Computed values

At the r²SCAN+rVV10 level, the reaction HfCl4 → HfCl3* + Cl* at a full inhibitor layer of 1,2,4-triazole (bound by triazole → C2H3N3*; 2.7 per nm²) on pristine W(110) (1.48 nm² surface unit cell) (remark: not checked against measurements) shows a transition-state energy relative to the separated reactants of -1.62 eV, a surface reaction barrier starting from the adsorbed state of 0.04 eV, an increase in TS energy caused by the inhibitor, relative to the uninhibited surface, each at its best site of 1.40 eV and a reaction energy before product desorption, relative to the separated reactants of -2.10 eV.

According to optB88-vdW//r²SCAN+rVV10, the reaction Hf(OtBu)4 → C16H35HfO4* + H* (by C-H scission; Hf(OtBu)4 = tetrakis(tert-butoxo)hafnium) at a full inhibitor layer of (dimethylamino)trimethylsilane (bound by SiMe3(NMe2) → SiC5H14N* + ½ H2; 1.9 per nm²) on pristine Ru(0001) (1.57 nm² surface unit cell) (remark: not checked against measurements; an unconfirmed saddle; the inhibitors move aside, over an unknown barrier) has a transition-state energy relative to the separated reactants of 0.28 eV, a surface reaction barrier starting from the adsorbed state of 1.07 eV and an increase in TS energy caused by the inhibitor, relative to the uninhibited surface, each at its best site of 2.00 eV.

At the optB88-vdW//r²SCAN+rVV10 level, the reaction [C8H18O3P]* + Ru(tmm)(CO)3 → [C8H18O3P]Ru(tmm)(CO)2* + CO (Ru(tmm)(CO)3 = tricarbonyl(trimethylenemethane)ruthenium) at a full inhibitor layer of octylphosphonic acid (bound by OctPO3H2 + OH* → PC8H18O3* + H2O; 0.7 per nm²) on methylated amorphous SiO2 (a model of SiOCH), with 2.8 Si-CH3 and 1.4 OH per nm² (1.45 nm² cell) (remark: not checked against measurements; an unconfirmed saddle; one patch of a glass that a learned potential made; the slab may have a lower form) shows a transition-state energy relative to the separated reactants of 1.16 eV and a surface reaction barrier starting from the adsorbed state of 2.04 eV.

According to optB88-vdW//r²SCAN+rVV10, the reaction O-H* + Hf(MeCp)2Me(OMe) → O-Hf(MeCp)2(OMe)* + CH4 (Hf(MeCp)2Me(OMe) = methoxo(methyl)bis(methylcyclopentadienyl)hafnium) at a full inhibitor layer of (dimethylamino)trimethylsilane (bound by SiMe3(NMe2) + H* → SiC3H9* + C2H7N; 2.5 per nm²) on a-HfO2 slab with 6.7 surface OH per nm² (1.19 nm² surface unit cell) (remark: not checked against measurements; a spectator ligand has slipped on or left its metal; one patch of a glass that a learned potential made) has a transition-state energy relative to the separated reactants of 1.44 eV, a surface reaction barrier starting from the adsorbed state of 2.53 eV and an increase in TS energy caused by the inhibitor, relative to the uninhibited surface, each at its best site of 2.09 eV.

According to r²SCAN+rVV10, the reaction O-H* + Ru(tmm)(CO)3 → O-Ru(CO)3(tmm·H)* (Ru(tmm)(CO)3 = tricarbonyl(trimethylenemethane)ruthenium) at a full inhibitor layer of (dimethylamino)trimethylsilane (bound by SiMe3(NMe2) + H* → SiC3H9* + C2H7N; 2.0 per nm²), less one molecule per cell, on β-Si3N4(0001) with 6.0 OH/nm² and 6.0 NH/nm² (1.50 nm² surface unit cell) (remark: not checked against measurements; the slab has a lower form) has a transition-state energy relative to the separated reactants of 0.74 eV, a surface reaction barrier starting from the adsorbed state of 1.44 eV, an increase in TS energy caused by the inhibitor, relative to the uninhibited surface, each at its best site of -0.10 eV and a reaction energy before product desorption, relative to the separated reactants of -0.62 eV.

At the r²SCAN+rVV10 level, the reaction Si2Cl6 → Si2Cl5* + Cl* on pristine Cu(111) (0.88 nm² surface unit cell) (remark: this method missed its lab check on barriers) shows a transition-state energy relative to the separated reactants of -0.01 eV.

At the optB88-vdW//r²SCAN+rVV10 level, the reaction O-H* + Mo(MeCp)(CO)2(NO) → O-Mo(CO)2(NO)* + MeCpH (Mo(MeCp)(CO)2(NO) = dicarbonyl(methylcyclopentadienyl)(nitrosyl)molybdenum) at a full inhibitor layer of acetic acid (bound by AcOH + OH* → C2H3O2* + H2O; 5.4 per nm²) on amorphous Al2O3 with 7.2 OH per nm² (1.11 nm² cell) (remark: not checked against measurements; one patch of a glass that a learned potential made; the reference layer relaxed to a lower form; the slab has a lower form) shows a transition-state energy relative to the separated reactants of 2.17 eV, a surface reaction barrier starting from the adsorbed state of 3.00 eV, an increase in TS energy caused by the inhibitor, relative to the uninhibited surface, each at its best site of 2.17 eV, a reaction energy before product desorption, relative to the separated reactants of 1.54 eV and a ΔE_rxn (separated reactants → separated products) of 1.97 eV.